Calculated properties

DFT-r2SCAN gives AgGa5Se8 in No. 5 (at a temperature of 300 K) a lattice thermal conductivity (κl) along [100] of 2.6 W m⁻¹ K⁻¹, a κ_lat (b axis) of 2.9 W m⁻¹ K⁻¹ and a c-axis lattice thermal conductivity of 2.6 W m⁻¹ K⁻¹.

r2SCAN+rVV10 gives CrMoSe4 in P-6m2 (at 600 K) (remark: metallic, and in good metals electrons carry most of the heat; the lattice part leaves out scattering by electrons, so may be too high) a lattice thermal conductivity (κl) along [100] of 19 W m⁻¹ K⁻¹, a κ_lat (b axis) of 19 W m⁻¹ K⁻¹ and a c-axis lattice thermal conductivity of 0.52 W m⁻¹ K⁻¹.

r2SCAN+U predicts that NiTi3V2(PO4)6 in No. 146 (at a temperature of 600 K) has a lattice thermal conductivity (κl) along [100] of 2.4 W m⁻¹ K⁻¹, a κ_lat (b axis) of 2.4 W m⁻¹ K⁻¹ and a c-axis lattice thermal conductivity of 2.3 W m⁻¹ K⁻¹.

DFT-r2SCAN predicts that HfRuIrGa in F-43m (at 300 K) has a lattice heat conductivity of 14 W m⁻¹ K⁻¹, a lattice thermal conductivity κ_pure of isotopically pure material of 15 W m⁻¹ K⁻¹, a lattice thermal conductivity at a grain size of 100 nm of 9.8 W m⁻¹ K⁻¹, a lattice thermal diffusivity αL of 5.5 mm²/s, an isochoric heat capacity per unit volume of 2.57 MJ/(m³ K) and a mode-heat-capacity-weighted average anharmonic linewidth as a percentage of frequency of 0.38.

r2SCAN+U gives Mg2FeO4 in No. 65 (at a temperature of 300 K) a lattice thermal conductivity (κl) along [100] of 16 W m⁻¹ K⁻¹, a κ_lat (b axis) of 15 W m⁻¹ K⁻¹ and a c-axis lattice thermal conductivity of 40 W m⁻¹ K⁻¹.

DFT-r2SCAN gives Cu2ZnSiTe2Se2 in No. 42 (at a temperature of 600 K) a lattice thermal conductivity (κl) along [100] of 2.4 W m⁻¹ K⁻¹, a κ_lat (b axis) of 2.7 W m⁻¹ K⁻¹ and a c-axis lattice thermal conductivity of 2.3 W m⁻¹ K⁻¹.

r2SCAN+rVV10 gives Ba2CaGa2P4 in No. 12 (at a temperature of 600 K) a lattice heat conductivity of 1.5 W m⁻¹ K⁻¹, a lattice thermal conductivity κ_pure of isotopically pure material of 1.5 W m⁻¹ K⁻¹, a lattice thermal conductivity at a grain size of 100 nm of 1.2 W m⁻¹ K⁻¹, a lattice thermal diffusivity αL of 0.91 mm²/s, an isochoric heat capacity per unit volume of 1.64 MJ/(m³ K) and a mode-heat-capacity-weighted average anharmonic linewidth as a percentage of frequency of 3.9.

DFT-r2SCAN gives Sn2OF5 in No. 12 (at a temperature of 300 K) a lattice heat conductivity of 1.3 W m⁻¹ K⁻¹, a lattice thermal conductivity κ_pure of isotopically pure material of 1.3 W m⁻¹ K⁻¹, a lattice thermal conductivity at a grain size of 100 nm of 1.2 W m⁻¹ K⁻¹, a lattice thermal diffusivity αL of 0.55 mm²/s, an isochoric heat capacity per unit volume of 2.41 MJ/(m³ K) and a mode-heat-capacity-weighted average anharmonic linewidth as a percentage of frequency of 4.1.